Crystal, Space group, Method, Result
CaSrBa₂O₄, P2/m, HSE06, computed smallest direct gap 3.777 eV
TiMgN₂, R3̄m, PBEsol, volume 10 Å³ per atom